Simulation summary

Within harmonic transition-state theory on r²SCAN+rVV10//rev-vdW-DF2, the dissociation step *SiH(CH₃)₃ → *SiH(CH₃)₂ + *CH₃ on Si/Ru(0001) with 11.8 Si atoms per nm² already on the surface (1.02 nm² cell) (remark: the same calculation in rev-vdW-DF2 missed its lab check on clean surfaces' barriers; the surface itself rearranges; the layer rearranges into a lower form than its reference; the barrier may be too high, as the path starts above the reactants' lowest state; counts from the reactant's rearranged layer; the top may be too high, as its layer is in a higher form than the reactant's; may be too fast, as any rise to the separated fragments isn't counted) is found to have a log10 of the forward rate constant in s⁻¹ (200 °C) of -2.1, a log10 of the forward rate constant in s⁻¹ (300 °C) of 0.3 and a log10 of the forward rate constant in s⁻¹ (400 °C) of 1.9.

the elementary step CH₃O* + * → HCHO* + H* on Mo(321) was studied in harmonic transition-state theory on r²SCAN+rVV10//rev-vdW-DF2 (remark: the same calculation in rev-vdW-DF2 missed its lab check on barriers), where its log10 of the forward rate constant in s⁻¹ (200 °C) equals 6.4, its log10 of the forward rate constant in s⁻¹ (300 °C) equals 7.4, its log10 of the forward rate constant in s⁻¹ (400 °C) equals 8.2 and its log10 of the backward rate constant in s⁻¹ (300 °C, per site at unit coverages) equals 4.8.